Computed values

| formula | symmetry | case | theory | remark | result |
|---|---|---|---|---|---|
| hydroxylated monoclinic HfO₂ (-111) facet with 2.3 terminal OH and 2.3 μ-OH groups per nm² | - | I atom (in HfI3; bonded to Hf) of reacted HfI4 (split into HfI3 (on Hf and O) and I (on Hf)), surface coverage 0.76 nm⁻² | HSE06 ΔSCF on r2SCAN+rVV10 geometries | not checked against measurements; other products may be lower | ΔBE(I 3d5/2) vs. I bonded to Hf in HfI₄(g) -2.06 eV |
| the Σ3 (111)[1-10] symmetric tilt grain boundary in bcc Mo | - | pulled along its normal at 0 K with the lateral lattice held, 30-site bicrystal 4.5 Å across at its narrowest with boundaries 14 Å apart, 520 eV cutoff, strain counted from the clean bicrystal's length, tension positive | PBEsol | - | normal component of stress at 18% extension 36.3 GPa; normal component of stress at 21% extension 38.6 GPa; normal component of stress at 22.5% extension 39.6 GPa |
| a-InGaZnO₄ obtained at a quenching rate of 270 K ps⁻¹ | - | O atom (bonded to 2 In, 1 Ga and 1 Zn; to 2 In and 1 Ga without the defect; 3.47 Å from the defect) at interstitial H (charge -1; as a hydroxyl; nearest metals Zn at 2.4 Å, Ga at 2.4 Å, Ga at 2.8 Å, Ga at 3.4 Å and Ga at 3.6 Å) | r2SCAN | not checked against measurements; a learned potential made the glass; metals trap two of the electrons, and in HSE06 such forms are almost never as stable as charge +1; includes a lasting rearrangement of the glass; without the cell's charged background, about 0.2 eV higher per unit of positive charge; with the core hole its sign may differ | initial-state oxygen 1s core-electron binding energy minus its mean value in the film without defects 0.26 eV; O 1s binding energy shift without final-state effects, relative to the same atom in the absence of the defect 0.33 eV |
| decomposition of chemisorbed or physisorbed HfNCl₂ to surface-bound HfNCl and Cl on Hf/N-terminated HfN(100) | - | - | optB88-vdW//rev-vdW-DF2 | this method puts whole depositions too far uphill; the program warned about an electronic state | energy change of the surface reaction, each species adsorbed on its own 0.38 eV |
| Hf-substituted wurtzite Al₀.₇₅Sc₀.₂₅N (cation-site fraction 6.25%) with compensating cation vacancies (cation-site fraction 2.08%) | - | (0001) monodomain film, in-plane biaxial strain -1%, a single quasi-random Al₃₂Sc₁₂Hf₃N₄₈ configuration | LDA | not checked against measurements | elastic modulus C11 309 GPa; elastic modulus C12 167 GPa; elastic modulus C13 136 GPa; elastic modulus C33 218 GPa; elastic modulus C44 98 GPa |
| gas-phase dissociative electron attachment e⁻ + InMe2(AsH3) → InMe2⁻ + AsH3 | - | - | r2SCAN-D4//ωB97X-D3(BJ) | not checked against measurements | thermodynamic energy threshold E_thr at 0 K -0.96 eV |
| Si(111) surface with each topmost Si atom bonded to one Cl atom | - | etch step (*Si)3SiCl + MeOH(g) → (*Si)3Si(OCH3) + HCl(g) (MeOH replacing Cl), periodic slab with a lateral area of 1.15 nm² | HSE06-D3(BJ)//r2SCAN+rVV10 with a ωB97M-V cluster correction | r2SCAN+rVV10 missed its lab check on barriers | E_a (from the adsorbed state) 1.71 eV; energy of the transition state with respect to the infinitely separated reactants 1.53 eV; reverse activation energy relative to the adsorbed products 1.63 eV; overall barrier height (greatest energy of any state above any preceding one, desorption steps included) 1.71 eV |
| gaseous Ag(N2) | - | name: (dinitrogen)silver | r2SCAN-D4//ωB97X-D3(BJ) | not checked against measurements | vertical ionisation energy (VIE) 7.68 eV; adiabatic ionisation potential (AIP) 7.10 eV; EA_v 1.22 eV; EA_ad 1.23 eV; vertical detachment energy of the anion 1.24 eV |
| C | No. 227 | substitutional hafnium dopant (HfC), total magnetic moment 1 μB for q = +1 and 0 μB for q = 0 | DD-r2SCAN + one-dimensional multiphonon theory with HSE06 coupling | from an extrapolated curve; such values missed their lab check badly, and real capture can be far faster | direct NMP hole capture cross section, 300 K, charge state 0 9.7e-16 cm² |
| gas-phase reaction WOF4 → WF4 + O | - | - | rev-vdW-DF2//PBE0-D3(BJ) | not checked against measurements | enthalpy change for the reaction at 298 K 744.1 kJ mol⁻¹ |
| Ru | P63/mmc | free-standing 0.7 nm thick (10-10) film, 6 atomic layers, both faces Ru-terminated and cut 0.78 Å above the next layer, with 8.7 H atoms/nm² adsorbed in an ordered layer on the top face, 300 K, current along [1-210] | r2SCAN | not checked against measurements; magnetic here, unlike the bulk, perhaps spuriously; functionals differ widely on its moments | ballistic Landauer conductance per width 13.3 G₀/nm; Sharvin conductance per unit area 1.47 ×10¹⁵ S/m²; ballistic conductance per unit area relative to bulk 1.01; bulk-normalized conductivity (CRTA, same τ as bulk) 0.738; majority-spin ballistic conductance fraction G_maj/(G_maj + G_min) 47 %; ballistic conductance normalised by that of the bare film for the same transport direction 0.904 |
| wurtzite AlN | P63mc | Al on N's site, in its lowest form at each charge | HSE06 | not checked against measurements | change in defect formation energy at -1.5% volumetric strain under hydrostatic deformation, charge state -1, Fermi level at the VBM 439 meV; change in defect formation energy at +1.5% volumetric strain under hydrostatic deformation, charge state -1, Fermi level at the VBM -435 meV; E_form(ε_biax = -2%) − E_form(ε_biax = 0), (001) plane, q = -1, E_F = E_V 904 meV; E_form(ε_biax = +2%) − E_form(ε_biax = 0), (001) plane, q = -1, E_F = E_V -1018 meV; change in defect formation energy at -1% strain under uniaxial stress along [100] for charge state -1, most favorable orientation, Fermi level at the VBM 114 meV; change in defect formation energy at +1% strain under uniaxial stress along [100] for charge state -1, most favorable orientation, Fermi level at the VBM -220 meV |
| wurtzite Al₀.₇₅Sc₀.₂₅N with 8.33% La on the cation sublattice | - | Al₃₂Sc₁₂La₄N₄₈ SQS (one configuration), (0001) film strained biaxially by +1%, homogeneous +P to -P or reverse switching through the layered hexagonal structure | r2SCAN+rVV10 | not checked against measurements | transition-state energy for polarization switching, relative to the initial polar state 282.7 meV per formula unit; total energy change on polarization reversal with the dopant configuration frozen 24.2 meV per formula unit; ferroelectric polarization P_s along c, half of the total reversal 2P_s 105.0 μC/cm² |
| aqueous oxidation of the Si-H bond of Si(OSiH3)3-H (a cluster model of silicon's native oxide) by H2O2 | - | reactants plus 3 explicit H2O, etchant conc. 1 M, multistep oxidative route | ωB97M-V/SMD//B3LYP-D4 | this method missed its lab check | Gibbs free energy of the reactant complex relative to the separated reactants at 25 °C 34.4 kJ mol⁻¹; Gibbs free energy change for forming the intermediate adduct from the separated reactants at 25 °C 86.5 kJ mol⁻¹; ΔG(TS2) vs. separated reactants (O–H formation, Si–H and O–O scission, H transfer, 25 °C) 128.8 kJ mol⁻¹; Gibbs energy ΔG of the post-reactive complex relative to the reactants at infinite separation (25 °C) -424.0 kJ mol⁻¹ |
| beta-Ga2O3 | C2/m | Ca on Ga's site next to interstitial H, charge 0, at a 6-fold site of Ga, C1 symmetry, local vibrational mode: the highest of 3, mainly a stretch of O-H | r2SCAN | rough, as the stretch pulls hard on its neighbours | harmonic frequency ω 2934 cm⁻¹; harmonic mode frequency ω (80-site supercell, Brillouin zone sampled at one point) 2900 cm⁻¹; harmonic wavenumber with deuterium substituted for the hydrogen atom of the defect 2144 cm⁻¹; harmonic vibrational frequency with ¹⁸O substituted for ¹⁶O at an O site 1.00 Å from the defect H atom 2924 cm⁻¹ |
| wurtzite GaN | P63mc | interstitial B, charge +3, no free-carrier scattering, 1e20 defects/cm³ | PBEsol (partly with r2SCAN force constants) + T-matrix and Boltzmann transport | the same calculation in r2SCAN missed its lab check on dopants that give free carriers; the defect's scattering is probably a little low; from a small supercell, whose images affect the defect strongly; rough, as an atom is too loosely held to be harmonic; the force constants are rough | κ_lat perpendicular to c at 300 K 43.2 W/m·K; κ_L ∥ c at 300 K 49.5 W/m·K |
| α-cristobalite SiO2(101) with 4.9 F per nm² | - | etch step (*O)3SiF + CF2(g) → (*O)2SiF-CF2-*O (CF2 inserting into the Si-O back bond), 1.63 nm² cell | HSE06-D3(BJ)//r2SCAN+rVV10 with a CCSD(T) cluster correction | r2SCAN+rVV10 missed its lab check on barriers | E_a (from the adsorbed state) 0.90 eV; energy of the transition state with respect to the infinitely separated reactants 0.72 eV; E_a,rev 1.06 eV; overall forward barrier (maximum energy rise between any two states in reaction order) 0.90 eV |
| gas-phase reaction RuO2 → RuO + O | - | - | a collision-limit estimate on PBE0-D3(BJ) | not checked against measurements; spin-orbit coupling is treated only roughly | log10 k_∞ (s⁻¹), upper bound, 200 °C -37.0; log10 k_∞ (s⁻¹), upper bound, 300 °C -27.6; log10 k_∞ (s⁻¹), upper bound, 400 °C -20.9 |
| gas-phase reaction WOCl₄(C₂H₄)⁻ → WCl₄(C₂H₄) + O⁻ | - | - | ωB97M-V//ωB97X-D3(BJ) | not checked against measurements; a ground state's spin is unsure | dissociation energy (T = 0 K) 7.97 eV |
| anatase TiO2 with 2 Sc for Ti and 1 O vacancy in 16 formula units | - | lowest arrangement found, stress-free, space group Pm, the ideal anatase cell's axes a ≤ b | r2SCAN+rVV10 | this method missed its lab check | ω_soft (E ∥ a) 251 cm⁻¹; frequency of the soft mode polarized along b 85 cm⁻¹; soft-mode frequency along the c axis 319 cm⁻¹; fraction of the a-axis ionic permittivity due to the soft mode 0.12; ratio of the soft-mode dielectric strength to the ionic permittivity along b 0.14; relative contribution of the soft mode to the lattice dielectric constant along c 0.18 |
| zinc-blende SiGe | F-43m | Se on Si's site, an ordered alloy, net spin 1 μB at charge +1 and 0 μB at charge 0 | r2SCAN | this method missed its lab check | (+1/0) CTL above the VBM 0.51 eV; (+1/0) CTL below the CBM 0.26 eV |
| Al₂La | No. 227 | chlorine replacing lanthanum (ClLa) | PBEsol | not checked against measurements | formation energy relative to the most stable Cl site in the extreme Al-rich limit, where a native defect has zero formation energy 0.00 eV; formation energy relative to the most stable Cl site in the extreme La-rich limit, where a native defect has zero formation energy 1.58 eV; defect formation energy relative to the lowest-energy Cl site, with chemical potentials halfway between their extremes 0.00 eV |
| AlMe3 adsorbed on a free monolayer of MoS2 | - | adsorbed as the whole molecule, 0.72 per square nanometre | r2SCAN+rVV10 | - | surface deformation energy 0.01 eV; E_def(adsorbate) 0.11 eV; interaction energy of adsorbate and substrate frozen in their adsorbed geometries -0.66 eV; change in nonlocal dispersion energy on adsorption -0.34 eV |
| the gas-phase dissociative electron attachment e⁻ + Te(CF3)Cl → Te(CF3)⁻ + Cl | - | - | PBE0-D3(BJ)//ωB97X-D3(BJ) | not checked against measurements | thermodynamic energy threshold E_thr at 0 K 0.04 eV |
| dissociative attachment process e + TaF₃(OH) → F + TaF₂(OH)⁻ in the gas phase | - | - | CCSD(T)//ωB97X-D3(BJ) | not checked against measurements | thermodynamic energy threshold E_thr at 0 K 5.10 eV |
| Nb adatom on free-standing 1L 1H-WS₂ with a V_W + 3V_S defect complex of adjacent sites, cut from the upper face | - | - | r2SCAN+rVV10 | not checked against measurements; leaving the opening costs more | crossing barrier from the upper face to the lower face, with the landed adatom as initial state 0.05 eV; ΔE‡ for upward passage through the sheet, relative to the landing site on the lower face 0.78 eV |
| a-ZrO₂-coated a-SiO₂ | - | Zr atom (bonded to 7 O at 2.04 to 2.36 Å; 0.3 Å into the amorphous ZrO2 from the interface) in a stack | r2SCAN ΔSCF on HSE06 geometries | atoms' shifts narrowly missed their lab check; one small model of the interface | zirconium 3d binding energy minus its average over the interior of the amorphous ZrO₂ layer 0.74 eV |
| gaseous Sn(iPr)(NMe2)3 | - | name: tris(dimethylamido)(isopropyl)tin | ωB97M-V without VV10//ωB97X-D3(BJ) | - | magnitude of the dipole moment 1.17 D |
| amorphous Si₄₆N₃₂C₂₆H₂₈ (SiCN:H, [H] = 21 at.%) | - | one N2 molecule, one simulation cell's bottleneck, Si11C5N6 ring, centered 1.77 Å from the closest atom of the pristine glass, closest contact N···H = 2.08 Å | r2SCAN+rVV10 | not checked against measurements; the glass is a bond-switching model; for the intact gas, which may also react with the glass; counted from a lower form of the glass; the top is approximate, as no saddle converged | overall diffusion barrier along the optimal minimum-energy path (MEP) through the glass, referenced to the lowest-energy site 0.88 eV |
| Nb | Im-3m | Ru on Nb's site | r2SCAN | - | Bader charge on Ru -1.48 e; magnetic moment on the Ru atom 0.0 μB; defect relaxation volume -5.4 Å^3; d_min(Ru-Nb) 2.80 Å |
| gas-phase ligand exchange between MoF₆ and Zn(C₂H₅)₂ to form Mo(C₂H₅)F₅ and Zn(C₂H₅)F | - | - | CCSD(T)//ωB97X-D3(BJ) | not checked against measurements | molar reaction enthalpy Δ_rH at T = 298 K -20.3 kJ mol⁻¹ |
| gas-phase oxidative addition Mo(CH2CHCH2)Cp(CO) + Si2H6 → Mo(CH2CHCH2)(SiH3)2Cp(CO) | - | - | ωB97M-V//ωB97X-D3(BJ) | - | Eckart tunneling coefficient of the highest-lying transition state at 100 °C 1; Eckart tunneling coefficient of the highest-lying transition state at 200 °C 1; Eckart tunneling coefficient of the highest-lying transition state at 300 °C 1; Eckart tunneling coefficient of the highest-lying transition state at 400 °C 1 |